Calculated properties

SevenNet-l3i5 (machine-learned potential) run on Y4RuNi3 (space group I4/mmm), I4/mmm ordering, 42% unlike pairs finished: energy relative to the P4/mmm order = -0.690 meV/atom
MACE-MPA-0 (machine-learned potential) run on Ca2LaIn9 (space group I4/mmm), I4/mmm ordering, 56% unlike pairs finished: energy relative to the P4/mmm order = 6.102 meV/atom
PET-OMAD-S (machine-learned potential) run on ordered Ta1.5Nb0.5Mo (space group I4/mmm), I4/mmm ordering, 56% unlike pairs finished: energy relative to the P4/mmm order = 17.05 meV/atom
DFT-PBEsol run on KAcCl4 (space group Fd-3m) finished: energy relative to the P4/mmm order = 40.14 meV/atom
MS-PBEl run on TaNb2Mn3 (space group I4/mmm), I4/mmm ordering, 67% unlike pairs (remark: doubtful: it includes the strain energy of another functional's geometry) finished: energy relative to the P4/mmm order = 0.097 meV/atom
revTPSS run on Ca3PbSe4 (space group I4/mmm) (remark: doubtful: it includes the strain energy of another functional's geometry) finished: energy relative to the P4/mmm order = -0.316 meV/atom
r2SCAN+rVV10 run on Pt2Ni9Ge (space group I4/mmm), I4/mmm ordering, 56% unlike pairs (remark: doubtful: it includes the strain energy of another functional's geometry) finished: energy relative to the P4/mmm order = 0.780 meV/atom
PET-OMat-S (machine-learned potential) run on HfTaMn2 (space group Cmmm) finished: energy relative to the P4/mmm order = 4.380 meV/atom